Simulation summary

Formula & Symmetry & System & Theory & Remark & Result \\
\hline
C2/m BaBiO3(111) on R-3m RbTbS2(10-14) & - & - & r2SCAN+rVV10 with HSE06 band edges & 4f levels left out & barrier height for holes going from BaBiO3 to RbTbS2 0.161 eV; barrier height for electrons going from RbTbS2 to BaBiO3 -2.38 eV \\
film of Ta3Sn on amorphous HfO2 & - & - & r2SCAN & a learned potential made the glass; this method failed a lab check: effective work function on HfO₂ & effective work function (EWF) 4.13 eV \\
MgGa2SnN4 & I-42m, No. 121 & - & r2SCAN+rVV10 & - & bulk modulus B 166 GPa \\
t-HfO2 (101) with an orthorhombic MoO3 (100) overlayer, coincidence cell 2 & - & - & r2SCAN+rVV10 & - & work per unit area to separate the interface into two free surfaces 0.269 J/m2; shortest film–substrate distance 2.45 angstrom; interfacial dipole shift -0.330 eV \\
cubic InAs (110)/tetragonal GeO2 (110) & - & - & r2SCAN+rVV10 with HSE06 band edges & - & barrier height for holes going from InAs to GeO2 2.69 eV; barrier height for electrons going from GeO2 to InAs -0.764 eV \\
I-42d CuPN2(101) on I4/mmm Ca4As2O(001) & - & - & r2SCAN+rVV10 with HSE06 band edges & - & barrier height for holes going from CuPN2 to Ca4As2O -1.11 eV; barrier height for electrons going from Ca4As2O to CuPN2 0.318 eV \\
cubic CsF (100) contacted by cubic SrMg (100) & - & - & r2SCAN+rVV10 with HSE06 band edges & this method failed a lab check: a barrier's change between two metals on one substrate & φBn 0.736 eV; φBp 6.61 eV \\
monoclinic ZrSe3 (001) with a trigonal Sb2Te (0001) overlayer & - & - & r2SCAN+rVV10 & this method failed a lab check: work of separation & work per unit area to separate the interface into two free surfaces 0.329 J/m2 \\
cubic InP (111)A/trigonal Ag2BaS2 (0001), coincidence cell 2 & - & - & r2SCAN+rVV10 with HSE06 band edges & - & barrier height for holes going from InP to Ag2BaS2 0.669 eV; barrier height for electrons going from Ag2BaS2 to InP 0.0643 eV \\
tetragonal CdZnTe2 (100) [zincblende (110)] with an orthorhombic Tl2BeF4 (001) overlayer & - & - & r2SCAN+rVV10 & - & work per unit area to separate the interface into two free surfaces 0.298 J/m2; shortest film–substrate distance 2.28 angstrom; interfacial dipole shift -0.819 eV \\
junction between CaTi0.25Hf0.75O3 and NaNb0.25Ta0.75O3, (001) orientation, at the in-plane lattice constant of SrTiO3 & - & - & a dielectric-dependent hybrid with spin–orbit coupling & this method failed a lab check: barrier for electrons & barrier height for electrons going from CaTi0.25Hf0.75O3 to NaNb0.25Ta0.75O3 -1.01 eV \\
monolayer SnS2 on Cu(110) & - & - & r2SCAN+rVV10 & the sheet didn't stay whole & work of separation without relaxation 3.42 J/m2; interfacial separation d_int 1.60 angstrom; contact work function 4.48 eV; vacuum level shift on adding the 2D layer 1.13 eV \\
orthorhombic ZrGeTe4 (010) with a cubic Ir (110) overlayer & - & - & r2SCAN+rVV10 & - & shortest film–substrate distance 2.58 angstrom; interfacial dipole shift 0.614 eV \\
tetragonal InGaSb2 (112) [zincblende (110)] contacted by monoclinic CoGe (001) & - & - & r2SCAN+rVV10 with HSE06 band edges & this method failed a lab check: a barrier's change between two metals on one substrate & φBn 0.317 eV; φBp -0.204 eV \\
C-type Lu2Si2O7 (010) with a rutile-type IrO2 (110) overlayer, coincidence cell 2 & - & - & r2SCAN+rVV10 & this method failed a lab check: work of separation & work per unit area to separate the interface into two free surfaces 1.20 J/m2 \\
MoC (10−11)/Cu (111) interface & - & - & r2SCAN+rVV10 & - & reversible work per unit area to separate the interface into two free surfaces 3.19 J/m2; work of adhesion Wad (at most 2γ_metal) 3.19 J/m2; Young's contact angle 43.8 deg; equilibrium interface separation deq 2.12 angstrom \\
tetragonal Ba2ZrO4 (110)/tetragonal ScVO4 (100) & - & - & r2SCAN+rVV10 with HSE06 band edges & - & barrier height for holes going from Ba2ZrO4 to ScVO4 1.49 eV; barrier height for electrons going from ScVO4 to Ba2ZrO4 1.96 eV \\
tetragonal Ba2SnO4 (001)/hexagonal MoTe2 (0001) & - & - & r2SCAN+rVV10 with HSE06 band edges & - & barrier height for holes going from Ba2SnO4 to MoTe2 -0.444 eV; barrier height for electrons going from MoTe2 to Ba2SnO4 2.77 eV \\
cubic AlAs (110) with a CsCl-type HoRh (110) overlayer & - & - & r2SCAN+rVV10 & - & shortest film–substrate distance 2.46 angstrom; interfacial dipole shift -0.620 eV \\
cubic AlAs (110) with a trigonal MgBr2 (0001) overlayer & - & - & r2SCAN+rVV10 & - & work per unit area to separate the interface into two free surfaces 0.172 J/m2; shortest film–substrate distance 3.73 angstrom; interfacial dipole shift -0.0832 eV \\
cubic BeSe (110)/half-Heusler TaRuSb (110) & - & - & r2SCAN+rVV10 with HSE06 band edges & - & barrier height for holes going from BeSe to TaRuSb -1.10 eV; barrier height for electrons going from TaRuSb to BeSe 0.984 eV \\
YTaN2 & Pnma & partner: Cu(001), face: (0 1 0) & r2SCAN+rVV10 & - & r2SCAN+rVV10 work of adhesion Wad with Cu(001) 2.47 J/m2; ratio of work of adhesion to work of cohesion for the interface with Cu(001) (DFT, r2SCAN+rVV10) 0.60; interface energy with Cu(001) (r2SCAN+rVV10) 2.00 J/m2 \\
LiF (001)/Al (111) interface & - & - & r2SCAN+rVV10 & - & equilibrium interface separation deq 2.39 angstrom \\
tetragonal BaTiO3 (100) with an orthorhombic Rb2Se3 (010) overlayer & - & - & r2SCAN+rVV10 & - & work per unit area to separate the interface into two free surfaces 0.801 J/m2; shortest film–substrate distance 2.72 angstrom; interfacial dipole shift -1.93 eV \\